We ran rev-vdW-DF2 on single Cl atom on RuSi (CsCl type) (110) terminated by both Ru and Si, with 12.3 preadsorbed F per nm² (0.97 nm² cell) (remark: the surface itself rearranges; the layer rearranges into a lower form than its reference; the layer has a lower arrangement that the search missed; may include a further rebuilding of the surface) and found that its nearest surface Si distance from adsorbate Cl is 2.33 Å and its nearest surface Ru distance from adsorbate Cl is 2.54 Å.